Relaxed structures from a DFT study of Al on C's site at the 90° Shockley partial in C (Fd-3m)

They can include metastable forms and reference structures, such as a clean host or a free molecule. Learned potentials proposed many of the starting structures, and made any amorphous part.

The defect in the dipole's cell (AlC575, net moment 1 μB), relaxed in r2SCAN:
576
Lattice="12.3639 -12.4029 0.0097 13.8274 12.4029 -0.0127 0 0 10.0687" pbc="T T T"
C 12.933 -10.57 0.017
C 14.342 -10.036 0.017
C 9.92 -8.527 0.013
C 14.281 -8.491 0.012
C 11.369 -7.992 0.011
C 15.703 -7.959 0.009
C 6.913 -6.472 0.008
C 11.342 -6.44 0.009
C 15.69 -6.432 0.008
C 12.801 -5.923 0.009
C 17.131 -5.926 0.002
C 12.821 -4.378 0.008
C 17.149 -4.407 0.008
C 14.287 -3.87 0.007
C 18.596 -3.925 0.02
C 5.4 -3.849 0.002
C 9.896 -3.845 0.005
C 18.638 -2.394 0.032
C 22.844 -2.444 0.007
C 9.959 -2.29 0.008
C 14.356 -2.327 0.006
C 2.363 -1.813 0.015
C 11.477 -1.79 0.007
C 15.827 -1.828 0.001
C 2.2 -0.247 0.033
C 11.627 -0.245 0.017
C 0.714 0.263 0.017
C 4.982 0.317 0.046
C 13.112 0.26 0.004
C 22.428 1.747 0.002
C 13.244 1.807 0.006
C 17.622 1.767 0.024
C 4.835 1.893 0.007
C 8.995 1.929 0.018
C 14.726 2.316 0.005
C 23.85 2.321 0.016
C 10.427 2.375 0.007
C 19.216 3.829 0.041
C 10.483 3.9 0.006
C 14.803 3.862 0.004
C 20.743 4.333 0.005
C 11.929 4.393 0.004
C 16.284 4.372 0.005
C 7.639 5.947 -0.001
C 11.954 5.923 0.004
C 16.309 5.927 0.002
C 9.081 6.432 0.013
C 13.398 6.44 0.001
C 17.78 6.449 0.003
C 9.081 7.939 0.027
C 13.385 7.98 0
C 17.764 8.012 -0.003
C 10.512 8.448 0.003
C 14.822 8.506 -0.001
C 14.761 10.052 -0.002
C 11.871 10.531 -0.006
C 20.085 -1.964 0.13
C 8.774 0.446 0.174
C 19.076 2.283 0.19
C 20.439 -0.487 0.44
C 7.273 0.457 0.842
C 21.92 -0.464 1.105
C 6.945 1.944 1.139
C 7.661 -3.816 1.232
C 7.674 -2.234 1.202
C 9.263 -1.742 1.249
C 18.095 -0.318 1.236
C 15.285 0.245 1.246
C 8.325 2.474 1.249
C 5.482 4.46 1.231
C 10.772 -10.591 1.275
C 12.19 -10.052 1.277
C 12.113 -8.505 1.271
C 16.427 -8.468 1.262
C 9.149 -8.03 1.267
C 13.548 -7.98 1.27
C 9.128 -6.454 1.263
C 13.527 -6.438 1.267
C 17.843 -6.437 1.256
C 19.285 -5.956 1.267
C 6.174 -5.94 1.269
C 10.603 -5.928 1.267
C 14.973 -5.922 1.266
C 19.294 -4.457 1.279
C 10.618 -4.367 1.266
C 14.994 -4.388 1.266
C 6.168 -4.349 1.257
C 20.727 -3.979 1.319
C 12.103 -3.86 1.267
C 16.446 -3.89 1.265
C 16.506 -2.353 1.263
C 3.131 -2.319 1.274
C 12.171 -2.314 1.268
C 22.132 -1.962 1.267
C 17.957 -1.877 1.272
C 4.591 -1.761 1.282
C 13.661 -1.807 1.264
C 13.793 -0.263 1.258
C 4.438 -0.199 1.343
C 9.514 -0.191 1.312
C 24.756 0.24 1.253
C 2.895 0.293 1.304
C 10.971 0.281 1.284
C 11.096 1.831 1.27
C 15.416 1.791 1.269
C 2.717 1.856 1.269
C 21.541 2.219 1.258
C 12.557 2.329 1.266
C 16.914 2.283 1.276
C 4.103 2.405 1.26
C 17.004 3.847 1.268
C 21.491 3.81 1.256
C 12.629 3.871 1.264
C 8.345 3.959 1.259
C 9.783 4.423 1.264
C 14.093 4.381 1.262
C 18.505 4.369 1.285
C 9.8 5.933 1.27
C 14.12 5.926 1.261
C 18.519 5.938 1.271
C 11.237 6.435 1.265
C 15.58 6.446 1.26
C 11.229 7.958 1.265
C 15.564 7.997 1.258
C 12.653 8.488 1.26
C 17.019 8.531 1.258
C 12.599 10.027 1.255
C 14.009 10.565 1.256
C 13.864 12.135 1.258
C 20.73 -2.487 1.362
C 19.844 1.703 1.361
C 19.548 0.156 1.47
C 7.37 -0.159 2.316
C 7.02 -1.699 2.45
C 22.501 0.192 2.445
C 6.206 2.471 2.435
C 12.935 -10.568 2.533
C 14.343 -10.034 2.535
C 9.907 -8.531 2.524
C 14.281 -8.492 2.529
C 11.363 -7.996 2.526
C 15.703 -7.966 2.525
C 6.916 -6.466 2.524
C 11.339 -6.443 2.525
C 15.689 -6.44 2.524
C 8.39 -5.927 2.518
C 12.8 -5.926 2.525
C 17.125 -5.936 2.519
C 12.82 -4.38 2.525
C 17.139 -4.425 2.524
C 8.395 -4.342 2.51
C 18.578 -3.96 2.53
C 14.286 -3.872 2.524
C 5.432 -3.818 2.522
C 9.891 -3.838 2.525
C 18.598 -2.475 2.54
C 22.834 -2.414 2.532
C 9.943 -2.279 2.53
C 14.354 -2.33 2.522
C 5.392 -2.219 2.514
C 2.354 -1.814 2.529
C 11.47 -1.787 2.532
C 15.818 -1.832 2.519
C 15.941 -0.283 2.505
C 24.046 -0.298 2.485
C 2.194 -0.245 2.539
C 11.619 -0.244 2.547
C 17.399 0.19 2.479
C 0.719 0.264 2.523
C 13.114 0.261 2.532
C 17.631 1.741 2.543
C 13.242 1.807 2.527
C 22.339 1.757 2.495
C 4.811 1.943 2.526
C 8.963 1.877 2.517
C 14.723 2.314 2.524
C 23.804 2.317 2.508
C 10.411 2.352 2.525
C 10.473 3.889 2.522
C 14.804 3.863 2.521
C 6.202 3.967 2.473
C 20.751 4.345 2.522
C 11.924 4.387 2.522
C 16.288 4.374 2.521
C 7.631 4.454 2.51
C 11.95 5.92 2.521
C 16.312 5.933 2.519
C 7.639 5.954 2.522
C 9.083 6.433 2.534
C 13.396 6.439 2.519
C 17.788 6.462 2.521
C 9.083 7.937 2.55
C 13.382 7.979 2.517
C 17.774 8.033 2.515
C 10.505 8.461 2.529
C 14.819 8.506 2.515
C 14.756 10.051 2.514
C 11.857 10.542 2.51
C 8.821 0.316 2.553
C 19.243 2.231 2.608
C 19.252 3.821 2.553
C 19.981 -1.948 2.651
C 5.031 0.446 2.697
C 19.651 -0.459 2.944
C 6.521 0.453 3.376
C 18.144 -0.446 3.616
C 21.951 -0.32 3.741
C 6.849 1.933 3.671
C 10.745 -10.591 3.78
C 12.177 -10.054 3.786
C 12.108 -8.507 3.786
C 16.425 -8.462 3.788
C 9.158 -8.012 3.783
C 13.545 -7.982 3.786
C 9.136 -6.445 3.779
C 13.525 -6.441 3.785
C 17.845 -6.436 3.776
C 6.175 -5.939 3.783
C 10.606 -5.923 3.782
C 14.97 -5.926 3.783
C 19.286 -5.948 3.789
C 6.169 -4.35 3.777
C 10.621 -4.366 3.782
C 14.99 -4.395 3.783
C 19.294 -4.445 3.799
C 20.729 -3.959 3.822
C 12.106 -3.86 3.783
C 16.438 -3.901 3.782
C 7.657 -3.816 3.768
C 16.491 -2.376 3.781
C 3.12 -2.326 3.78
C 12.175 -2.315 3.784
C 7.666 -2.231 3.751
C 17.926 -1.928 3.771
C 22.097 -1.897 3.781
C 4.559 -1.761 3.778
C 13.665 -1.807 3.781
C 9.224 -1.742 3.809
C 13.798 -0.262 3.784
C 4.29 -0.191 3.84
C 15.283 0.244 3.77
C 24.74 0.244 3.754
C 2.846 0.288 3.806
C 10.921 0.287 3.818
C 20.119 1.73 3.85
C 11.085 1.831 3.788
C 15.423 1.79 3.779
C 2.714 1.86 3.786
C 12.551 2.326 3.782
C 16.94 2.289 3.777
C 21.582 2.291 3.785
C 4.104 2.421 3.786
C 8.289 2.394 3.759
C 17.012 3.848 3.778
C 21.523 3.847 3.776
C 8.327 3.923 3.768
C 12.627 3.87 3.779
C 9.773 4.406 3.78
C 14.091 4.381 3.777
C 18.515 4.358 3.787
C 5.485 4.457 3.752
C 9.793 5.924 3.786
C 14.119 5.926 3.776
C 18.523 5.936 3.778
C 11.235 6.43 3.78
C 15.578 6.446 3.775
C 11.227 7.955 3.779
C 15.562 7.996 3.773
C 12.651 8.49 3.775
C 17.013 8.53 3.771
C 12.596 10.033 3.77
C 14.009 10.567 3.77
C 13.864 12.137 3.761
C 20.721 -2.452 3.856
C 9.368 -0.196 3.858
C 20.499 0.179 3.987
C 6.429 -0.178 4.83
C 12.933 -10.568 5.047
C 14.342 -10.035 5.049
C 9.913 -8.525 5.043
C 14.281 -8.491 5.045
C 11.365 -7.993 5.044
C 15.703 -7.958 5.043
C 6.917 -6.463 5.043
C 11.341 -6.44 5.042
C 15.69 -6.432 5.042
C 8.393 -5.929 5.036
C 12.8 -5.924 5.043
C 17.131 -5.926 5.037
C 8.4 -4.35 5.026
C 12.82 -4.379 5.043
C 17.149 -4.406 5.043
C 14.287 -3.871 5.042
C 5.4 -3.846 5.035
C 9.897 -3.844 5.039
C 22.831 -2.424 5.035
C 5.343 -2.291 5.027
C 9.96 -2.289 5.042
C 14.356 -2.328 5.04
C 2.362 -1.812 5.049
C 11.477 -1.791 5.041
C 15.828 -1.831 5.034
C 6.797 -1.725 4.962
C 15.991 -0.288 5.004
C 24.093 -0.29 5.013
C 17.545 0.198 4.964
C 22.645 0.189 4.981
C 0.713 0.264 5.049
C 13.111 0.26 5.038
C 17.673 1.744 5.002
C 13.24 1.806 5.037
C 22.371 1.762 5.038
C 4.835 1.893 5.041
C 19.249 2.234 5.033
C 14.721 2.315 5.031
C 23.815 2.327 5.034
C 10.425 2.375 5.041
C 6.208 2.451 4.968
C 19.255 3.827 5.037
C 10.482 3.9 5.04
C 14.802 3.863 5.033
C 6.198 3.957 5.002
C 7.63 4.445 5.024
C 11.927 4.394 5.038
C 16.285 4.374 5.031
C 20.752 4.351 5.034
C 7.638 5.948 5.034
C 11.953 5.924 5.037
C 16.309 5.93 5.031
C 9.08 6.435 5.047
C 13.397 6.441 5.035
C 17.78 6.459 5.03
C 13.384 7.981 5.033
C 17.763 8.017 5.028
C 10.505 8.459 5.033
C 14.821 8.508 5.032
C 14.759 10.053 5.032
C 11.86 10.54 5.025
C 18.596 -3.922 5.055
C 18.634 -2.392 5.065
C 2.199 -0.246 5.066
C 11.627 -0.245 5.052
C 4.982 0.318 5.08
C 8.995 1.929 5.053
C 9.078 7.944 5.06
C 20.079 -1.931 5.153
C 8.774 0.446 5.209
C 20.408 -0.448 5.444
C 7.273 0.457 5.877
C 21.91 -0.45 6.127
C 7.674 -2.234 6.237
C 6.945 1.944 6.174
C 10.773 -10.59 6.294
C 12.19 -10.052 6.3
C 12.114 -8.505 6.301
C 16.427 -8.468 6.296
C 9.15 -8.028 6.301
C 13.548 -7.98 6.303
C 9.129 -6.452 6.298
C 13.528 -6.438 6.301
C 17.843 -6.436 6.29
C 19.285 -5.954 6.301
C 6.174 -5.937 6.299
C 10.604 -5.927 6.301
C 14.973 -5.922 6.301
C 19.293 -4.453 6.313
C 10.619 -4.366 6.301
C 14.995 -4.387 6.3
C 6.169 -4.347 6.292
C 20.726 -3.971 6.348
C 12.104 -3.86 6.302
C 16.447 -3.889 6.3
C 7.661 -3.815 6.267
C 16.507 -2.351 6.298
C 3.131 -2.319 6.308
C 12.172 -2.314 6.303
C 17.958 -1.874 6.306
C 22.125 -1.95 6.297
C 4.591 -1.761 6.316
C 13.662 -1.806 6.298
C 9.263 -1.741 6.284
C 13.795 -0.263 6.291
C 18.101 -0.314 6.271
C 9.515 -0.191 6.346
C 15.29 0.245 6.273
C 24.752 0.241 6.279
C 2.895 0.293 6.338
C 10.971 0.281 6.318
C 19.844 1.72 6.324
C 11.096 1.831 6.304
C 15.42 1.792 6.275
C 2.717 1.856 6.302
C 21.547 2.224 6.301
C 12.557 2.329 6.299
C 16.92 2.287 6.268
C 4.104 2.405 6.293
C 8.325 2.474 6.284
C 21.492 3.815 6.291
C 12.629 3.871 6.296
C 17.005 3.852 6.281
C 8.345 3.96 6.293
C 9.782 4.424 6.297
C 14.093 4.382 6.293
C 18.503 4.383 6.283
C 5.482 4.461 6.266
C 9.8 5.934 6.302
C 14.12 5.926 6.293
C 18.518 5.944 6.282
C 11.237 6.436 6.296
C 15.58 6.446 6.291
C 11.228 7.959 6.294
C 15.564 7.998 6.291
C 12.652 8.489 6.29
C 17.019 8.532 6.291
C 12.597 10.029 6.285
C 14.008 10.566 6.287
C 13.862 12.135 6.287
C 20.725 -2.474 6.385
C 4.438 -0.198 6.377
C 19.55 0.173 6.489
C 7.37 -0.159 7.351
C 19.068 2.325 7.442
C 8.394 -4.342 7.544
C 5.391 -2.22 7.549
C 7.02 -1.7 7.485
C 15.946 -0.277 7.538
C 24.054 -0.305 7.514
C 17.404 0.207 7.505
C 22.523 0.176 7.48
C 17.595 1.775 7.526
C 22.399 1.751 7.524
C 14.731 2.315 7.549
C 23.844 2.313 7.524
C 6.206 2.471 7.47
C 19.204 3.848 7.537
C 6.202 3.967 7.507
C 20.743 4.337 7.547
C 16.287 4.373 7.548
C 7.631 4.454 7.544
C 16.312 5.932 7.549
C 17.787 6.457 7.549
C 13.383 7.978 7.55
C 17.775 8.03 7.547
C 14.82 8.505 7.549
C 14.757 10.05 7.546
C 11.864 10.536 7.54
C 12.936 -10.569 7.563
C 14.344 -10.034 7.567
C 9.917 -8.53 7.554
C 14.281 -8.492 7.562
C 11.368 -7.995 7.559
C 15.703 -7.966 7.559
C 6.913 -6.47 7.559
C 11.342 -6.441 7.559
C 15.689 -6.439 7.558
C 8.39 -5.928 7.553
C 12.801 -5.924 7.559
C 17.126 -5.935 7.554
C 12.821 -4.379 7.559
C 17.14 -4.422 7.559
C 18.579 -3.957 7.566
C 14.288 -3.87 7.558
C 5.431 -3.819 7.556
C 9.891 -3.838 7.559
C 18.601 -2.466 7.575
C 22.842 -2.426 7.558
C 9.943 -2.279 7.564
C 14.356 -2.328 7.556
C 2.355 -1.816 7.562
C 11.471 -1.787 7.566
C 15.821 -1.827 7.553
C 2.194 -0.246 7.571
C 11.621 -0.244 7.581
C 0.718 0.263 7.554
C 8.821 0.316 7.588
C 13.116 0.262 7.565
C 13.248 1.807 7.557
C 4.81 1.943 7.56
C 8.964 1.877 7.551
C 10.412 2.352 7.559
C 10.474 3.889 7.556
C 14.806 3.863 7.55
C 11.925 4.387 7.555
C 11.951 5.92 7.554
C 7.639 5.954 7.555
C 9.083 6.433 7.565
C 13.397 6.438 7.552
C 9.083 7.936 7.579
C 10.509 8.454 7.555
C 19.989 -1.961 7.677
C 5.031 0.446 7.732
C 19.682 -0.45 7.997
C 6.521 0.453 8.41
C 18.153 -0.418 8.659
C 6.849 1.933 8.705
C 10.765 -10.597 8.815
C 12.186 -10.056 8.821
C 12.111 -8.507 8.82
C 16.425 -8.463 8.823
C 9.172 -8.007 8.817
C 13.547 -7.982 8.82
C 9.138 -6.443 8.813
C 13.526 -6.44 8.819
C 17.845 -6.437 8.81
C 6.172 -5.946 8.817
C 10.609 -5.922 8.816
C 14.971 -5.925 8.818
C 19.286 -5.949 8.823
C 6.167 -4.354 8.812
C 10.622 -4.365 8.816
C 14.992 -4.392 8.818
C 19.295 -4.446 8.833
C 12.107 -3.859 8.817
C 16.44 -3.897 8.817
C 7.656 -3.818 8.803
C 16.496 -2.368 8.817
C 3.121 -2.329 8.815
C 12.176 -2.314 8.819
C 7.666 -2.232 8.785
C 17.934 -1.914 8.808
C 22.132 -1.942 8.816
C 4.559 -1.762 8.812
C 13.666 -1.806 8.816
C 9.224 -1.742 8.843
C 22.01 -0.392 8.785
C 13.8 -0.26 8.817
C 15.285 0.248 8.804
C 24.75 0.237 8.789
C 2.845 0.287 8.84
Al 20.028 1.707 8.847
C 11.088 1.831 8.822
C 15.424 1.795 8.813
C 2.712 1.86 8.82
C 12.557 2.327 8.815
C 16.927 2.301 8.811
C 21.804 2.291 8.802
C 4.103 2.42 8.82
C 8.29 2.393 8.793
C 21.531 3.835 8.808
C 8.328 3.923 8.802
C 12.629 3.87 8.814
C 17.002 3.852 8.812
C 9.773 4.405 8.814
C 14.094 4.38 8.811
C 18.495 4.358 8.82
C 5.485 4.456 8.787
C 9.794 5.924 8.819
C 14.12 5.925 8.81
C 18.518 5.93 8.813
C 11.236 6.428 8.813
C 15.579 6.443 8.809
C 11.23 7.95 8.812
C 15.563 7.994 8.807
C 12.654 8.486 8.808
C 17.015 8.526 8.806
C 12.601 10.028 8.804
C 14.012 10.565 8.804
C 13.868 12.134 8.795
C 20.733 -3.968 8.854
C 20.733 -2.468 8.889
C 4.289 -0.192 8.874
C 9.368 -0.196 8.892
C 10.922 0.287 8.852
C 20.634 -0.023 9.067
C 6.429 -0.178 9.864
C 6.797 -1.726 9.996
C 15.987 -0.285 10.042
C 17.528 0.21 10.016
C 22.677 0.164 10.026
C 6.208 2.451 10.002
C 6.198 3.957 10.036
C 8.391 -5.933 10.07
C 8.399 -4.352 10.06
C 5.343 -2.293 10.061
C 24.111 -0.301 10.056
C 7.63 4.444 10.059
